When a Zn atom (neighbours O at 1.88, 1.92, 2.06 and 2.08 Å; nearest metal Zn at 3.03 Å; 2.51 Å from the defect) at interstitial H (charge +1; as a hydroxyl; nearest metals Zn at 2.5 Å, Ga at 2.5 Å, In at 2.6 Å, In at 3.4 Å and In at 3.4 Å) in amorphous InGaZnO4 is calculated with HSE06 ΔSCF on r2SCAN geometries (remark: not checked against measurements; a learned potential made the glass; without the cell's charged background, about 0.2 eV higher per unit of positive charge), the core-level Zn 2p binding-energy shift (relative to its element's mean in the defect-free film) is 0.03 eV.
When a Zn atom (with a share of the trapped electrons; neighbours O at 1.92 and 1.93 Å; nearest metal Zn at 2.44 Å; 4.16 Å from the defect) at interstitial H (charge -1; as a hydroxyl; nearest metals Ga at 2.4 Å, Zn at 2.4 Å, Zn at 2.7 Å, Zn at 3.1 Å and Zn at 3.2 Å) in Ga-Zn-O in the amorphous phase (Ga:Zn at. ratio 1:1) is calculated with LAK ΔSCF on r2SCAN geometries (remark: not checked against measurements; a learned potential made the glass; metals trap two of the electrons, and in HSE06 such forms are almost never as stable as charge +1; includes a lasting rearrangement of the glass; without the cell's charged background, about 0.2 eV higher per unit of positive charge), the core-level Zn 2p binding-energy shift (relative to its element's mean in the defect-free film) is 0.34 eV.
We ran r2SCAN ΔSCF on a random atom in amorphous In-Ga-Zn-O (In:Ga:Zn = 3:1:2) (undefected) (remark: not checked against measurements; a learned potential made the glass) and found that its core-level Zn 2p binding-energy shift (relative to its element's mean in the defect-free film, mean over 14 sites) is -0.07 eV, its core-level Zn 2p binding-energy shift (relative to its element's mean in the defect-free film, lowest of 14 sites) is -0.38 eV, its core-level Zn 2p binding-energy shift (relative to its element's mean in the defect-free film, highest of 14 sites) is 0.29 eV and its scatter (1σ) of the core-level Zn 2p binding-energy shift (over 14 sites) is 0.19 eV.
When a metal with a share of the trapped electrons at interstitial H (charge -1; with two electrons trapped on metals) in amorphous In-Ga-Zn-O (In:Ga:Zn = 1:1:2) is calculated with LAK ΔSCF on r2SCAN geometries (remark: not checked against measurements; a learned potential made the glass; without the cell's charged background, about 0.2 eV higher per unit of positive charge; some sites may ionize in a larger cell; some sites include a lasting rearrangement of the glass; most sites are probably less stable than at charge +1), the core-level Zn 2p binding-energy shift (relative to its element's mean in the defect-free film, mean over 8 sites where that is Zn) is 0.00 eV, the core-level Zn 2p binding-energy shift (relative to its element's mean in the defect-free film, lowest of 8 sites where that is Zn) is -0.30 eV and the core-level Zn 2p binding-energy shift (relative to its element's mean in the defect-free film, highest of 8 sites where that is Zn) is 0.28 eV.
When a Zn atom (with a share of the trapped electrons; neighbours O at 1.93, 2.02 and 2.13 Å; nearest metal Ga at 2.35 Å; 3.72 Å from the defect) at interstitial H (charge -1; as a hydroxyl; nearest metals Ga at 2.4 Å, Zn at 2.4 Å, Ga at 2.7 Å, Ga at 2.9 Å and Ga at 2.9 Å) in Ga-Zn-O in the amorphous phase (Ga:Zn at. ratio 2:1) is calculated with HSE06 ΔSCF on r2SCAN geometries (remark: not checked against measurements; a learned potential made the glass; metals trap two of the electrons, and in HSE06 such forms are almost never as stable as charge +1; includes a lasting rearrangement of the glass; without the cell's charged background, about 0.2 eV higher per unit of positive charge), the core-level Zn 2p binding-energy shift (relative to its element's mean in the defect-free film) is -0.22 eV.
When a Zn atom (neighbours O at 1.79, 1.92 and 1.98 Å; nearest metal Zn at 2.58 Å; 2.53 Å from the defect) at an O vacancy (charge +2; the missing O was bonded to 4 Zn; nearest metals Zn at 2.4 Å, Zn at 2.5 Å, Zn at 2.5 Å, Zn at 2.6 Å and Zn at 2.8 Å) in amorphous In-Zn oxide (In:Zn = 1:3) is calculated with LAK ΔSCF on r2SCAN geometries (remark: not checked against measurements; a learned potential made the glass; without the cell's charged background, about 0.2 eV higher per unit of positive charge), the core-level Zn 2p binding-energy shift (relative to its element's mean in the defect-free film) is 0.48 eV.
We ran HSE06 ΔSCF on r2SCAN geometries on a Zn atom (with a share of the trapped electrons; neighbours O at 1.96, 2.00 and 2.04 Å; nearest metal Ga at 2.46 Å; 1.52 Å from the defect) at an O vacancy (charge 0; the missing O was bonded to 1 In, 1 Ga and 2 Zn; nearest metals Ga at 1.5 Å, Zn at 1.5 Å, Zn at 2.3 Å, In at 2.7 Å and Ga at 3.4 Å) in amorphous In-Ga-Zn-O (In:Ga:Zn = 1:3:2) (remark: not checked against measurements; a learned potential made the glass) and found that its core-level Zn 2p binding-energy shift (relative to its element's mean in the defect-free film) is -0.14 eV.
When a Zn atom (neighbours O at 1.91, 1.98, 1.98 and 2.00 Å; nearest metal Zn at 2.80 Å) in amorphous In-Ga-Zn oxide (In:Ga:Zn = 4:2:3) (defect-free, quenched sample 4) is calculated with HSE06 ΔSCF on r2SCAN geometries (remark: not checked against measurements; a learned potential made the glass), the core-level Zn 2p binding-energy shift (relative to its element's mean in the defect-free film) is 0.29 eV.